Calculated properties

Within HISS, antimony at the zinc position in zincite (zinc oxide) (N↑ − N↓ equivalent to 1 μB at q = +2 and 0 μB at q = +1) (remark: one charge is never the lowest (negative U); such values missed their lab check) is found to have a reorganisation energy λ for q = +2, starting at the q = +1 equilibrium geometry of 1.04 eV, a Huang–Rhys factor in charge state +2, starting from the geometry of charge state +1 of 58, a ħΩ (charge +2, +2/+1 configuration coordinate) of 15 meV, a reorganisation energy λ for q = +1, starting at the q = +2 equilibrium geometry of 0.97 eV, a Huang–Rhys factor in charge state +1, starting from the geometry of charge state +2 of 36 and a ħΩ (charge +1, +2/+1 configuration coordinate) of 23 meV.